Q: What does HSE12s give for Ta7Pd6 [R-3m]?
A: The electronic density of states near the Fermi level (within about 0.4 eV) is 0.701 states/eV per atom.

Q: What does r2SCAN-L give for ScNbRu [Pmmm, no. 47]?
A: The electronic density of states near the Fermi level (within about 0.4 eV) is 0.817 states/eV per atom.

Q: What does r²SCAN give for ordered Al0.5In0.5Bi2Se4 [P2/m, no. 10] (+1% axial strain in the [100] direction)?
A: The electronic density of states near the Fermi level (within about 0.4 eV) is 0.355 states/eV per atom, the strain energy per atom is 0.313 meV per atom and the applied uniaxial stress (σ > 0 for tension) is 0.352 GPa.

Q: What does optB86b-vdW give for ordered Ba0.5Sr0.5Co2P4 [P4/mmm, no. 123] (+3% (001) biaxial strain, out-of-plane dimension fixed)?
A: The electronic density of states near the Fermi level (within about 0.4 eV) is 0.598 states/eV per atom and the ⟨σ_∥⟩ (tension positive) is 6.605 GPa.

Task: estimate the r²SCAN result for FeCo2B [Pnma, no. 62] ((100) plane strained biaxially by +0.5%).
Answer: electronic density of states near the Fermi level (within about 0.4 eV) 0.676 states/eV per atom, spin polarization P close to the Fermi level -59.41 % and maximum spin magnetic moment on a single atom 2.750 μB

Task: estimate the r²SCAN result for LaTeO [Cmce, no. 64].
Answer: electronic density of states near the Fermi level (within about 0.4 eV) 0.170 states/eV per atom

Task: estimate the MVS result for AgPSe [Pnma] (+1.6% biaxial strain in the (001) plane, other dimensions held).
Answer: electronic density of states near the Fermi level (within about 0.4 eV) 0.110 states/eV per atom

Task: estimate the r²SCAN result for TiTa3SSe7 [Pm, no. 6].
Answer: electronic density of states near the Fermi level (within about 0.4 eV) 0.597 states/eV per atom

Q: What does r²SCAN give for MnAl6 [Cmcm] (-2.4% uniaxial strain along [010], other dimensions held)?
A: The electronic density of states near the Fermi level (within about 0.4 eV) is 0.292 states/eV per atom, the strain energy per atom is 6.313 meV per atom and the applied uniaxial stress (σ > 0 for tension) is -5.795 GPa.

Task: estimate the r²SCAN result for ordered La2Ni3AuSi0.5Ge3.5 [I-42m, no. 121] ((001) plane strained biaxially by -1%).
Answer: electronic density of states near the Fermi level (within about 0.4 eV) 0.525 states/eV per atom, strain energy per atom 1.893 meV per atom and ⟨σ_∥⟩ (tension positive) -1.629 GPa

Task: estimate the LDA result for WMnFeGa [P4_222, no. 93] (P = 15 GPa).
Answer: electronic density of states near the Fermi level (within about 0.4 eV) 0.564 states/eV per atom

Task: estimate the MVS result for Sc2Fe2CSn2 [C2/m, no. 12] (FM ordering).
Answer: electronic density of states near the Fermi level (within about 0.4 eV) 0.415 states/eV per atom, spin polarization P close to the Fermi level -23.61 % and maximum spin magnetic moment on a single atom 2.810 μB

Task: estimate the r²SCAN result for HfGe [Pnma].
Answer: electronic density of states near the Fermi level (within about 0.4 eV) 0.263 states/eV per atom, polycrystalline shear modulus in the Voigt-Reuss-Hill approximation 71.42 GPa, Young's modulus (Voigt–Reuss–Hill average) 182.5 GPa, Voigt-Reuss-Hill Poisson ratio ν_VRH 0.278, aggregate compressional wave velocity V_P 4.497 km/s and shear sound speed (polycrystalline) 2.494 km/s

Task: estimate the WC result for Sc9In2GaN3 [P-3m1, no. 164].
Answer: electronic density of states near the Fermi level (within about 0.4 eV) 0.466 states/eV per atom

Task: estimate the GGA-PBEsol result for NbCo2 [P6_3/mmc, no. 194] (uniaxial ε_[0001] = -1.5%, ε_⊥ = 0).
Answer: electronic density of states near the Fermi level (within about 0.4 eV) 1.423 states/eV per atom, spin polarization P close to the Fermi level -5.95 %, maximum spin magnetic moment on a single atom 0.613 μB, strain energy per atom 3.782 meV per atom and applied uniaxial stress (σ > 0 for tension) -6.934 GPa

Q: What does GGA-PBEsol give for ScCoBC [Pmc21]?
A: The electronic density of states near the Fermi level (within about 0.4 eV) is 0.628 states/eV per atom.